formula & symmetry & system & functional & remark & result \\
\hline
loss of one H atom from adsorbed Ir(CH$_{2}$CHCH$_{2}$)$_{3}$ to the Ir(111) surface, leaving Ir(CH$_{2}$CHCH$_{2}$)$_{2}$(CH$_{2}$CHCH)* and H* & - & - & rev-vdW-DF2 & - & breaking C-H bond distance at the TS 1.40 Å; rigid-slab imaginary frequency at the first-order saddle point, given as a positive number 384 cm⁻¹; net adsorbate charge at the transition state from Bader analysis 0.26 e; ZPVE correction to the forward barrier height -0.06 eV \\
zincblende GaAs & - & pair made of a Ga antisite on the As site and a C-on-As substitution, charge +1, atom: As with 4 Ga at 2.45 to 2.50 Å, 4.2 Å from the defect & r2SCAN ΔSCF & such values missed their lab check; the ground state's spin is unsure; one k-point can split like atoms by about 0.3 eV & ΔBE(As 3d) vs. defect-free bulk 0.25 eV; As 3d BE shift due to initial-state effects, relative to the perfect lattice 0.37 eV; ΔE$_{B}$(As 3d) due to final-state effects (vs. the pristine host) -0.12 eV \\
wurtzite ZnO & P63mc & Ir on Zn's site, net spin 1 μB at charge +2 and 2 μB at charge +1 & HISS & this method missed its lab check & ε(2+/+) − E$_{v}$ 1.82 eV; E$_{c}$ − ε(2+/+) 1.64 eV \\
Mg_Nb substitutional defect in amorphous Ni$_{60}$Nb$_{40}$ & - & averaged over sites & RPBE on r2SCAN geometries & not checked against measurements; a learned potential made the glass; only 2 sites gave a value & E$_{f}$ of the substitutional defect relative to bulk Mg and bulk Nb 0.31 eV \\
bare Rh(111) & - & band of the rock of CH3 bonded to C (mixed with the twist of CH2 bonded to C and two Rh; scissor of CH2 bonded to C and two Rh; the highest in wavenumber of 3 such; one mode per cell) at the reacting site before the step Et* + H* → C2H6 (earlier: C2H6 dissociates at a bond to H), 1.0 nm² cell & rev-vdW-DF2 & not checked against measurements & I$_{IR}$ per cell (E ⊥ surface) 0.3 km/mol \\
gas-phase oxidative addition of SiHCl$_{3}$ to Rh(CH$_{2}$CHCH$_{2}$)(CO)$_{2}$ to form RhH(CH$_{2}$CHCH$_{2}$)(SiCl$_{3}$)(CO)$_{2}$ & - & - & transition-state theory with Eckart tunneling on r2SCAN-D4//ωB97X-D3(BJ) & the same calculation in ωB97M-V missed its lab check on rates; overstated, as the saddle lies below the reactants; may be far slower at low pressure & log10 of the high-pressure-limit rate constant (cm³ molecule⁻¹ s⁻¹) at 100 °C -15.3; log10 of the high-pressure-limit rate constant (cm³ molecule⁻¹ s⁻¹) at 200 °C -15.4; log10 of the high-pressure-limit rate constant (cm³ molecule⁻¹ s⁻¹) at 300 °C -15.4; log10 of the high-pressure-limit rate constant (cm³ molecule⁻¹ s⁻¹) at 400 °C -15.4 \\
α-cristobalite SiO2(101) with 4.9 single silanols per nm² & - & Ti atom (in C12H21O5Ti; bonded to 2 O and 3 C, and to O of the surface) of the adsorbed product of the step O-Ti(C5Me5)(OMe)2* + O3 → O-Ti(OMe)2(C5Me5O3)* (earlier: Ti(C5Me5)(OMe)3 binds at O-H and loses OMe as MeOH), coverage 0.61 per nm² & HSE06 ΔSCF on r2SCAN+rVV10 geometries & not checked against measurements; the product may have lower forms; less sure for a transition metal in a compound & core-level Ti 2p3/2 binding-energy shift (relative to Ti bonded to 3 O and 5 C in gaseous Ti(C5Me5)(OMe)3) 0.85 eV \\
free-standing monolayer 1H-MoS$_{2}$ with one Nb_Mo substitutional defect and one adsorbed Pb atom & - & relaxed adsorbed position, 81 atoms per periodic cell of the sheet & r2SCAN+rVV10 & - & highest occupied level relative to vacuum on the atom side -4.67 eV; ε$_{LUMO}$ relative to E$_{vac}$ on the atom's side -3.86 eV \\